Al₂GaBAs₄ (space group R3m) by PBEsol → elastic stiffness c33 179.6 GPa, elastic stiffness c44 40.17 GPa, Poisson's ratio from the Hill-averaged bulk and shear moduli 0.258, HV (empirical estimate) 6.870 GPa, speed of sound (longitudinal, polycrystalline) 5.629 km/s, vt (polycrystal) 3.215 km/s
strontium palladium aluminum silicide (SrPdAlSi₂) (space group I-4m2) by PBEsol → elastic stiffness c33 190.3 GPa, elastic stiffness c44 66.39 GPa, isotropically averaged Drude plasma energy 4.323 eV, in-plane Drude plasma frequency 4.661 eV, c-axis Drude plasma frequency 3.553 eV, direction-averaged ρλ 20.37 10⁻¹⁶ Ω m²
magnesium lutetium arsenide (Mg₂LuAs₂) (space group P-3m1) by r2SCAN → elastic stiffness c33 121.1 GPa, elastic stiffness c44 56.28 GPa, Poisson's ratio from the Hill-averaged bulk and shear moduli 0.268, speed of sound (longitudinal, polycrystalline) 4.671 km/s, vt (polycrystal) 2.631 km/s, elastic-constant Debye temperature TD 313.5 K
CsKS (space group R-3m) by PBEsol → elastic stiffness c33 24.68 GPa, elastic stiffness c44 9.96 GPa, Poisson's ratio from the Hill-averaged bulk and shear moduli 0.302, speed of sound (longitudinal, polycrystalline) 3.021 km/s, vt (polycrystal) 1.610 km/s, elastic-constant Debye temperature TD 159.4 K
MoTiSe₃Te (space group P3m1) by rev-vdW-DF2 → elastic stiffness c33 47.52 GPa, elastic stiffness c44 8.91 GPa, Poisson's ratio from the Hill-averaged bulk and shear moduli 0.278
vanadium boride (VB₃) (space group R-3m) by PBEsol → elastic stiffness c33 263.0 GPa, elastic stiffness c44 222.1 GPa, Poisson's ratio from the Hill-averaged bulk and shear moduli 0.206, speed of sound (longitudinal, polycrystalline) 10.80 km/s, vt (polycrystal) 6.567 km/s, elastic-constant Debye temperature TD 1070 K
In₂BP₃ (space group I-4m2) by PBEsol → elastic stiffness c33 155.3 GPa, elastic stiffness c44 48.71 GPa, Poisson's ratio from the Hill-averaged bulk and shear moduli 0.297, HV (empirical estimate) 6.088 GPa, speed of sound (longitudinal, polycrystalline) 5.505 km/s, vt (polycrystal) 2.958 km/s
Pt-Cu-Sn compound PtCu₂Sn₂ (space group P-6m2) by PBEsol → elastic stiffness c33 225.7 GPa, elastic stiffness c44 28.19 GPa, isotropically averaged Drude plasma energy 5.141 eV, in-plane Drude plasma frequency 5.368 eV, c-axis Drude plasma frequency 4.656 eV, direction-averaged ρλ 15.75 10⁻¹⁶ Ω m²
Hf-Ru-Pt compound Hf₃Ru₂Pt (space group P4/mmm) by PBEsol → elastic stiffness c33 243.8 GPa, elastic stiffness c44 71.56 GPa, Poisson's ratio from the Hill-averaged bulk and shear moduli 0.360, speed of sound (longitudinal, polycrystalline) 4.353 km/s, vt (polycrystal) 2.035 km/s, elastic-constant Debye temperature TD 265.4 K
Ti-Ga-Sn compound Ti₄GaSn (space group P-6m2) by HSE12s → elastic stiffness c33 278.6 GPa, elastic stiffness c44 73.05 GPa, Poisson's ratio from the Hill-averaged bulk and shear moduli 0.262, speed of sound (longitudinal, polycrystalline) 6.151 km/s, vt (polycrystal) 3.492 km/s, elastic-constant Debye temperature TD 449.8 K
Mg-Y-Zn-Pb compound MgYZn₂Pb (space group I-4m2) by PBEsol → elastic stiffness c33 121.0 GPa, elastic stiffness c44 35.82 GPa, Poisson's ratio from the Hill-averaged bulk and shear moduli 0.257, speed of sound (longitudinal, polycrystalline) 3.998 km/s, vt (polycrystal) 2.285 km/s, elastic-constant Debye temperature TD 273.4 K
Pd5Pt (space group P4/mmm) by PBEsol → elastic stiffness c33 257.0 GPa, elastic stiffness c44 81.01 GPa, Poisson's ratio from the Hill-averaged bulk and shear moduli 0.381, speed of sound (longitudinal, polycrystalline) 4.618 km/s, vt (polycrystal) 2.023 km/s, elastic-constant Debye temperature TD 278.2 K